Simulation summary

[r2SCAN with half a core hole] low-density amorphous InGaZnO₄ (5.53 g/cm³), O atom (neighbours Ga at 1.80 Å (which has 3 O), Zn at 2.20 Å (5 O), In at 2.22 Å (5 O), In at 2.40 Å (6 O); 2.51 Å from the defect) at an O vacancy (charge +2; the missing O was bonded to 2 In, 1 Ga and 1 Zn; nearest metals Ga at 2.2 Å, In at 2.3 Å, In at 2.6 Å, Zn at 3.7 Å and Zn at 3.7 Å), 1 eV line broadening, absolute energy scale set by the measured peak of ZnO (remark: such values missed their lab check; a learned potential made the glass; includes a lasting rearrangement of the glass): photon energy at which the O K-edge absorption cross section first reaches 0.25 Mb = 531.24 eV, normalized first moment of the O K-edge XAS spectrum over 528–548 eV = 538.18 eV, O K-edge XAS peak position (1st of 3 peaks) = 533.1 eV, energy of the 2nd of 3 maxima in the oxygen K-edge X-ray absorption spectrum = 535.1 eV, O K-edge XANES peak position (peak 3 of 3) = 539.3 eV
[r2SCAN+rVV10] α-cristobalite SiO2(101) with 4.9 single silanols per nm², band of the bend of CH bonded to two C and Ru (mixed with the C-C stretch of CH bonded to two C and Ru; the 3rd highest in wavenumber of 5 such; 2 modes per cell) at the reacting site after the step O-H* + Ru(EtCp)(dmpd) → O-Ru(EtCp)* + Hdmpd (dmpd = 2,4-dimethylpentadienyl), 1.6 nm² cell (remark: not checked against measurements; the product may have lower forms): surface-normal component of the infrared intensity per cell = 0.9 km/mol